DFT results

reaction WCl5* + Si* → WCl4* + SiCl* on Si-terminated tetragonal WSi2(112) precovered with 14.5 Si per nm², 1.24 nm² cell | r2SCAN+rVV10//rev-vdW-DF2 (remark: the same calculation in rev-vdW-DF2 missed its lab check on clean surfaces' barriers; the surface itself rearranges; an adsorbed state may be short-lived; the layer rearranges into a lower form than its reference; the barrier may be too high, as the path starts above the reactants' lowest state; the search may have missed a lower arrangement of the layer; the path may rise further; only an estimate, as no saddle converged; further bonds break past the saddle) | reverse activation barrier from the separately adsorbed products 2.70 eV
loss of SiH3 from adsorbed Si3H8, giving SiH3SiH2* and SiH3*, on Si-terminated TaSi2(10-12) already carrying 7.9 CH3 per nm², 1.53 nm² cell | rev-vdW-DF2 (remark: this method missed its lab check on clean surfaces' barriers; the surface itself rearranges; the layer rearranges into a higher form than its reference, and a lower one may exist; an adsorbed state may be short-lived; the layer has a lower arrangement that the search missed; counts from the reactant's rearranged layer; the top may be too high, as its layer is in a higher form than the reactant's; further bonds break past the saddle) | reverse activation barrier from the separately adsorbed products 2.11 eV
reaction CuI* + H* → Cu* + HI* on Al-terminated θ-CuAl2(001) precovered with 19.2 H per nm², 1.46 nm² cell | r2SCAN+rVV10//rev-vdW-DF2 (remark: the same calculation in rev-vdW-DF2 missed its lab check on clean surfaces' barriers; the surface itself rearranges; the layer rearranges into a higher form than its reference, and a lower one may exist; the path's real top is probably higher; only an estimate, as no saddle converged) | reverse activation barrier from the separately adsorbed products 0.63 eV
HCl* → Cl* + H* on mixed Ni/Si-terminated NiSi(111), Cl-precovered at 6.9 per nm², 1.16 nm² cell | RPBE//rev-vdW-DF2 (remark: the layer rearranges into a higher form than its reference, and a lower one may exist) | reverse activation barrier from the separately adsorbed products 1.12 eV
HCHO* → HCO* + H* on Ru(0001) with 3.1 nm⁻² of preadsorbed N,N'-dimethylacetamidinate, 1.59 nm² cell, Me-amd: N,N'-dimethylacetamidinate | r2SCAN+rVV10//rev-vdW-DF2 (remark: the same calculation in rev-vdW-DF2 missed its lab check on clean surfaces' barriers; an adsorbed state may be short-lived) | reverse activation barrier from the separately adsorbed products 0.59 eV
H2_ads → 2 H_ads on Mo(110) (PF3 precoverage = 3.6 nm⁻²), 1.12 nm² cell | optB88-vdW//rev-vdW-DF2 (remark: the same calculation in rev-vdW-DF2 missed its lab check on clean surfaces' barriers) | reverse activation barrier from the separately adsorbed products 1.00 eV
the reaction SiH3CH3* → SiH2CH3* + H* on Si-terminated CoSi2(111) precovered with 2.7 Me-amd per nm², 1.49 nm² cell, Me-amd: N,N'-dimethylacetamidinate | r2SCAN+rVV10//rev-vdW-DF2 (remark: the same calculation in rev-vdW-DF2 missed its lab check on clean surfaces' barriers; an adsorbed state may be short-lived; the layer rearranges into a lower form than its reference; the layer has a lower arrangement that the search missed; counts from the reactant's rearranged layer; the top may be too high, as its layer is in a higher form than the reactant's) | reverse activation barrier from the separately adsorbed products 1.54 eV
reaction Ti(cyclo[CCHCHCHCH])* → Ti* + cyclo[CCHCHCHCH]* on Al-terminated γ-TiAl(110) precovered with 15.3 Al per nm², 1.37 nm² cell | rev-vdW-DF2 (remark: this method missed its lab check on clean surfaces' barriers; the barrier may be far too high, as the path may not begin at the reactant's lowest pose; only an estimate, as no saddle converged) | reverse activation barrier from the separately adsorbed products 0.21 eV | energy of the transition state less that on the clean surface, both relative to the gas -0.62 eV
H2* → 2 H* on Al-terminated Al3Ti(110) at 8.6 I nm⁻² precoverage, 1.4 nm² cell | r2SCAN+rVV10//rev-vdW-DF2 (remark: the same calculation in rev-vdW-DF2 missed its lab check on clean surfaces' barriers; the surface itself rearranges; the layer rearranges into a lower form than its reference; an adsorbed state may be short-lived; the layer has a lower arrangement that the search missed; counts from the reactant's rearranged layer; the top may be too high, as its layer is in a higher form than the reactant's; the search may have missed a lower arrangement of the layer; may include a further rebuilding of the surface; a lower path may have been missed; DFT didn't follow the whole path) | reverse activation barrier from the separately adsorbed products 1.94 eV
decomposition of Si3H8* to SiH3SiH2* + SiH3* on acac-covered Co/Si-terminated CoSi(100) at 2.6 acac/nm², 1.56 nm² cell, acac: acetylacetonate | rev-vdW-DF2 (remark: this method missed its lab check on clean surfaces' barriers) | reverse activation barrier from the separately adsorbed products 0.77 eV | energy of the transition state relative to the gas-phase reactant -0.48 eV
SiH2Cl2* → SiH2Cl* + Cl* on Si-terminated PtSi(011) (b < a < c) with 5.1 F nm⁻² preadsorbed, 1.58 nm² cell | RPBE//rev-vdW-DF2 (remark: the surface itself rearranges; the layer rearranges into a higher form than its reference, and a lower one may exist) | reverse activation barrier from the separately adsorbed products 1.18 eV
the reaction SiHCl3* → SiHCl2* + Cl* on Ru/Si-terminated CsCl-type RuSi(110) precovered with 6.2 CO per nm², 0.97 nm² cell | r2SCAN+rVV10//rev-vdW-DF2 (remark: the same calculation in rev-vdW-DF2 missed its lab check on clean surfaces' barriers; the surface itself rearranges; DFT didn't follow the whole path) | reverse activation barrier from the separately adsorbed products 1.96 eV
AlH(CH3)2_ads → AlH(CH3)_ads + CH3_ads on the Al/Ir-terminated (110) face of IrAl (areal density of preadsorbed Ir = 15.6 nm⁻²), 1.02 nm² cell | rev-vdW-DF2 (remark: this method missed its lab check on clean surfaces' barriers; a bond is so stretched that an adsorbate may be little more than its pieces; an adsorbed state may be short-lived; further bonds break past the saddle) | reverse activation barrier from the separately adsorbed products 1.13 eV
step Si3H8* + F* -> SiH3SiH2SiH2* + HF* on Si-terminated tetragonal MoSi2(112) at 14.5 F per nm² precoverage, 1.24 nm² cell | rev-vdW-DF2 (remark: this method missed its lab check on clean surfaces' barriers; the surface itself rearranges; an adsorbed state may be short-lived; the layer rearranges into a higher form than its reference, and a lower one may exist; the layer has a lower arrangement that the search missed; the barrier may be far too high, as the path may not begin at the reactant's lowest pose; may include a further rebuilding of the surface) | reverse activation barrier from the separately adsorbed products 2.10 eV
SiH2I2* → SiHI2* + H* on Ni-precovered, Si-terminated NiSi2(111) (15.6 Ni/nm²), 1.15 nm² cell | RPBE//rev-vdW-DF2 | reverse activation barrier from the separately adsorbed products 0.15 eV | energy of the transition state relative to the gas-phase reactant -1.21 eV
HI* → H* + I* on F-precovered Ir(111) (13.6 F/nm²), 1.03 nm² cell | rev-vdW-DF2 (remark: this method missed its lab check on clean surfaces' barriers) | reverse activation barrier from the separately adsorbed products 0.80 eV
Si3H8* → SiH3SiHSiH3* + H* on NbSi2(10-12), Si-terminated, 7.8 CH3 nm⁻² precoverage, 1.53 nm² cell | optB88-vdW//rev-vdW-DF2 (remark: the same calculation in rev-vdW-DF2 missed its lab check on clean surfaces' barriers; the surface itself rearranges; the layer rearranges into a higher form than its reference, and a lower one may exist; an adsorbed state may be short-lived; the barrier may be too high, as the path starts above the reactants' lowest state; may include a further rebuilding of the surface) | reverse activation barrier from the separately adsorbed products 0.84 eV
reaction AlI* → Al* + I* on Al/Co-terminated CoAl(110) precovered with 5.5 P per nm², 0.91 nm² cell | RPBE//rev-vdW-DF2 | reverse activation barrier from the separately adsorbed products 0.18 eV | energy of the transition state relative to the gas-phase reactant -1.08 eV
SiH4* → SiH3* + H* on Br-precovered, Si-terminated Mo3Si(110) (7.4 Br/nm²), 1.35 nm² cell | RPBE//rev-vdW-DF2 (remark: the layer rearranges into a higher form than its reference, and a lower one may exist; an adsorbed state may be short-lived) | reverse activation barrier from the separately adsorbed products 0.28 eV
the reaction SiH4* → SiH3* + H* on Si-terminated IrSi(011) (axes b < a < c) precovered with 5.7 F per nm², 1.57 nm² cell | RPBE//rev-vdW-DF2 (remark: the surface itself rearranges; an adsorbed state may be short-lived; the layer rearranges into a lower form than its reference; the layer has a lower arrangement that the search missed; the saddle has no imaginary mode on a rigid slab) | reverse activation barrier from the separately adsorbed products 0.91 eV
the reaction SiH4* → SiH3* + H* on Rh(111) precovered with 11.9 F per nm², 1.01 nm² cell | RPBE//rev-vdW-DF2 (remark: an adsorbed state may be short-lived) | reverse activation barrier from the separately adsorbed products 0.22 eV
SiH2I2(ads) → SiH2I(ads) + I(ads) on Si-terminated C54-TiSi2(111), I-precovered at 5.9 nm⁻², 1.36 nm² cell | RPBE//rev-vdW-DF2 (remark: the surface itself rearranges; the layer has a lower arrangement that the search missed) | reverse activation barrier from the separately adsorbed products 1.21 eV
reaction NiCl2* + H* → NiCl* + HCl* on Ni-terminated δ-Ni2Si(100) (axes b < a < c) precovered with 11.5 H per nm², 1.05 nm² cell | optB88-vdW//rev-vdW-DF2 (remark: the same calculation in rev-vdW-DF2 missed its lab check on clean surfaces' barriers; an adsorbed state may be short-lived; the layer rearranges into a higher form than its reference, and a lower one may exist; the path's real top is probably higher; only an estimate, as no saddle converged) | reverse activation barrier from the separately adsorbed products 0.74 eV